Calculated properties

Experiment gives TiS2 (P-3m1) a refractive index of 3.79 (at 589 nm, only one index listed) and an electronic permittivity of 13.7 (in the basal plane, infrared reflectivity).
Q: What does r2SCAN+rVV10 shifted to the HSE06 gap give for rhombohedral titanium(IV) sulfide (R-3m)?
A: The refractive index in the long-wavelength limit is 3.54, the high-frequency dielectric constant is 12.5, the RI at 589 nm is 3.87, the birefringence in the long-wavelength limit is 0.976, the double refraction for 589 nm light is 1.117 and the direct absorption onset at α = 1 μm⁻¹ is 1.16 eV.

Q: What does r2SCAN give for monoclinic TlCrAsO6 (C2)?
A: The effective mass of conduction electrons along a direction inclined 6° to the reciprocal lattice vector a* is 1.0 mₑ, the me* (6° from [001]) is 2.5 mₑ and the conduction-band effective mass along b is 9.9 mₑ.

Task: estimate the r2SCAN+rVV10 result for GeAsTe3 (P-31m).
Answer: occupation n_4s per Ge atom 1.4, Ge 4s-band center vs. VBM (occupied states) -9.77 eV, occupation n_4p per Ge atom 2.6, Ge 4p-band center vs. VBM (occupied states) -4.92 eV, occupation n_4s per As atom 2.0 and As 4s-band center vs. VBM (occupied states) -10.72 eV

Task: estimate the r2SCAN+rVV10 result for monoclinic C10H12BrNO3 (P21).
Answer: occupation n_2p per N atom 3.6, N 2p-band center vs. VBM (occupied states) -4.10 eV, occupation n_4p per Br atom 5.0 and Br 4p-band center vs. VBM (occupied states) -2.22 eV

Task: estimate the r2SCAN result for Sc3Pd2Ge4 (C2/m).
Answer: occupation n_4p per Ge atom 3.1 and Ge 4p-band center vs. EF (occupied states) -3.28 eV

Task: estimate the r2SCAN+rVV10 shifted to the HSE06 gap result for CsKMgCl4 (P21/m).
Answer: refractive index along the b axis at 589 nm 1.61, index of refraction at 589 nm approximately perpendicular to the bc-plane 1.62 and refractive index n for 589 nm light polarised at 8° to the c axis 1.62

Task: estimate the r2SCAN result for trigonal Ba6Pd2Ag (P-31m).
Answer: magnitude of the Pd quadrupole coupling constant 7.03 MHz, highest Pd NQR frequency 2.11 MHz, electric field gradient Vzz at Ag -0.21 ×10²¹ V/m² and asymmetry parameter of the electric field gradient at Ag 0.00

Q: What does r2SCAN give for orthorhombic RhIn5 (Pmma)?
A: The 450 nm reflectance is 67 %, the 550 nm reflectance is 69 %, the 633 nm reflectance is 71 % and the 650 nm reflectance is 71 %.

Task: estimate the r2SCAN result for rhombohedral La3YPt8 (R3m).
Answer: electric field gradient Vzz at Y 0.37 ×10²¹ V/m² and asymmetry parameter of the electric field gradient at Y 0.00

Task: estimate the r2SCAN result for SrFeAl9 (P63/mmc).
Answer: compression modulus 77 GPa

Q: What does r2SCAN give for monoclinic ZnB3O4(OH)3 (P21/c)?
A: The linear pressure coefficient of Eg is 75.2 meV/GPa, the calculated volume deformation potential of the band gap aV is -4.43 eV, the calculated direct-gap volume deformation potential aV is -4.43 eV and the bulk modulus (K) is 58.9 GPa.

Task: estimate the r2SCAN+rVV10 result for rhombohedral KGeSb (R3m).
Answer: in-plane (ab) hole effective mass 1.4 mₑ and hole effective mass along the c axis 0.14 mₑ

Task: estimate the HSE06 result for triclinic C16H12O (P-1).
Answer: calculated electronic band gap 3.86 eV

Q: What does r2SCAN give for monoclinic Cs3(HPO4)(H2PO4) (Cm)?
A: The conduction-band effective mass is 0.46 mₑ.

Task: estimate the r2SCAN result for monoclinic Pd8GeTe2 (C2/m).
Answer: occupation n_4d per Pd atom 9.3, Pd 4d-band center vs. EF (occupied states) -2.94 eV, occupation n_4s per Ge atom 1.4, Ge 4s-band center vs. EF (occupied states) -9.59 eV, occupation n_4p per Ge atom 2.7 and Ge 4p-band center vs. EF (occupied states) -4.22 eV

Q: What does r2SCAN with spin–orbit coupling give for La2AuScTe5 (Cmc21)?
A: The VB spin splitting is 38 meV, the valence-band spin-splitting strength αv is 0.95 eV Å and the conduction-band spin splitting is 0.00 meV.